Crystal, Symmetry, Case, Theory, E_vac − E_CBM [eV]
wurtzite-derived Mg2SbN3, -, "(100) facet, 5.1 Å slab", PBEsol, 3.43
diamond cubic Si, Fd-3m, "(311) surface, 13.1 Å film, hydrogen-capped", LAK, 3.50
Ba2PI, No. 166, "(11-20) facet, 4.7 Å slab", HSE12+SOC, 1.39
ordered Cd0.2Hg0.4Zn0.4Se, No. 160, "(11-20) facet, 8.4 Å slab", r²SCAN, 4.39
marrite (PbAgAsS3), -, "(001) facet, 7.3 Å slab", HSE06, 3.39
actinium lanthanum sulfide (AcLaS4), No. 8, "(010) facet, 7.7 Å slab", SCAN, 2.71
AlAg2BO4, No. 82, "(100) facet, 4.8 Å slab", HSE12s, 2.70
InGa2P2Sb, Imm2, "(100) surface, 8.1 Å film", WC, 4.00
BaSrCdAs2, Cmc21, "(010) surface, 8.7 Å film", r2SCAN+D4, 1.73
ordered CdS0.75Te0.25, No. 8, "(010) facet, 6.4 Å slab", vdW-DF3-opt1, 4.25
CsLiSeO4, F-43m, "(110) surface, 11.5 Å film", PBEsol, 2.53
potassium mercury selenide (KHgSe), No. 12, "(001) facet, 21.7 Å slab", LDA, 2.83